Simulation summary

| Formula | System | Theory | Remark | Result |
|---|---|---|---|---|
| reaction Ru(C2H5)Cp(CO)2* → Ru(cyclo[CCHCHCHCH])(C2H5)(CO)2* + H* on Ru(0001) precovered with 7.5 CO per nm² | supercell area of 1.59 nm² | harmonic transition-state theory on r2SCAN+rVV10//rev-vdW-DF2 | the same calculation in rev-vdW-DF2 missed its lab check on clean surfaces' barriers; may be too fast, as any rise to the separated fragments isn't counted | 200 °C forward rate constant, log10(k/s⁻¹) 8.9; 300 °C forward rate constant, log10(k/s⁻¹) 9.5; 400 °C forward rate constant, log10(k/s⁻¹) 10.0; log10 of the unblocked reaction probability per gas-surface encounter at 300 °C (no blocking by the layer) 0.0 |
| the reaction Ti(N(CH3)2)2(Cp)* → Ti(N(CH3)2)2* + (Cp)* on Si/Ti-terminated C54-TiSi2(131) (axes a < b < c) | - | harmonic transition-state theory on r2SCAN+rVV10//rev-vdW-DF2 | the same calculation in rev-vdW-DF2 missed its lab check on barriers | 200 °C forward rate constant, log10(k/s⁻¹) -6.9; 300 °C forward rate constant, log10(k/s⁻¹) -3.3; 400 °C forward rate constant, log10(k/s⁻¹) -0.8; log10 of the reverse rate constant in s⁻¹ at 300 °C, per site at unit coverages -11.3 |
| Mo(cyclo-CCHCHCHCHCH)(CO)3* → Mo(CO)3* + cyclo-CCHCHCHCHCH* on Mo(110) | - | harmonic transition-state theory on RPBE//rev-vdW-DF2 | an adsorbate's ring lies on the surface, and has nearly left its metal | 200 °C forward rate constant, log10(k/s⁻¹) 4.3; 300 °C forward rate constant, log10(k/s⁻¹) 5.6; 400 °C forward rate constant, log10(k/s⁻¹) 6.5 |
| reaction Co(iPr-amd)2* → Co(iPr-amd)* + iPr-amd* on Si-terminated CoSi2(111) precovered with 6.1 H per nm² | 1.49 nm² cell, iPr-amd: N,N'-diisopropylacetamidinate | harmonic transition-state theory on optB88-vdW//rev-vdW-DF2 | the same calculation in rev-vdW-DF2 missed its lab check on clean surfaces' barriers; the barrier may be far too high, as the path may not begin at the reactant's lowest pose; a lower path may have been missed; may be too fast, as any rise to the separated fragments isn't counted | 200 °C forward rate constant, log10(k/s⁻¹) 4.1; 300 °C forward rate constant, log10(k/s⁻¹) 5.5; 400 °C forward rate constant, log10(k/s⁻¹) 6.4 |